r²SCAN on HSE06 geometries predicts that a vacancy of Mg in MgO (Fm-3m) (charge +1, spin 3/2, about C2v symmetry, nucleus: O with 5 Mg at 2.01 to 2.05 Å, 3.07 Å from the atom with the most spin) (remark: HSE06, which gave the structure, may spread the hole too far) has a Voronoi atomic spin population ρ of 0.083 electrons.
HSE gives a molecule of N₂ occupying an interstice of the amorphous In₂O₃ network (EF = E_CBM, with respect to N₂(g), site bordering a void, geometry at charge 0: N₂ molecule, both N atoms without metal bonds) (remark: a learned potential made the glass; not checked against measurements; without dispersion; one site in one model) an E^f (q = 0) of 1.11 eV.
CCSD(T)//PBE0-D3(BJ) gives the gas-phase reaction Mo(EtCp)2H2 → Mo(EtCp)H2 + EtCp (remark: not checked against measurements; a ground state's spin is unsure) a bond dissociation enthalpy at 298 K of 522.6 kJ mol⁻¹.
rev-vdW-DF2 on r²SCAN+rVV10 geometries predicts that the reaction Hf-O + H2O → Hf-OH + H-O of one molecule with one Hf-O bond in Hf₂Si₂O₅N₂ with an amorphous structure (one representative bond, d(Hf–O) = 2.11 Å, attacked Hf bound to 4 O + 2 N, leaving O to 1 Si + 2 Hf, angles to the bond at O = 97°, 100°) (remark: not checked against measurements; a learned potential made the glass; other bonds change too; the search is unsure in glasses with a metal) has a relative energy ΔE of the reactant complex (free gas + empty glass = 0) of -0.32 eV.
HSE predicts that a lithium substitutional on gallium in beta-Ga₂O₃ (C2/m, #12) (most stable geometry for each charge state) (remark: the supercell may bias an open shell's anisotropy; not checked against measurements) has a sensitivity of the defect formation energy to biaxial tensile strain in the (001) plane, charge state -1, electron chemical potential at the VBM of -17 meV/% and a strain derivative of the defect formation energy under uniaxial tension along [100], charge state -1, Fermi level at the VBM of -6 meV/%.
r²SCAN gives magnesium- and tantalum-codoped wurtzite GaN, with 16.7% and 8.33% of cation sites occupied, respectively (fully relaxed, single Ga₃₆Mg₈Ta₄N₄₈ SQS, single domain) (remark: not checked against measurements) an elastic stiffness C11 of 307 GPa, an elastic stiffness C12 of 124 GPa, an elastic stiffness C13 of 99 GPa, an elastic stiffness C33 of 309 GPa and an elastic stiffness C44 of 83 GPa.
ωB97M-V//ωB97X-D3(BJ) predicts that gaseous RhCl4⁺ (singlet, cation of: rhodium tetrachloride) has an electronic energy difference (triplet minus singlet) of 0.52 eV.
r²SCAN+rVV10 predicts that a surface Mo atom (bonded to H and 10 Mo, and to Ge of the adsorbate; level with the adsorbate-free surface's top heavy atom; one of 3 alike) beside reacted GeH4 (split into GeH (on Mo) and 3 × H (on Mo)) on clean (110) surface of molybdenum (areal coverage of 0.89 per square nanometer) (remark: other products may be lower) has a d(Mo–H) of 1.98 Å, a Mo-Mo bond length (min) of 2.68 Å, a longest Mo–Mo bond length of 3.28 Å and a molybdenum–germanium bond distance to the adsorbate of 2.50 Å.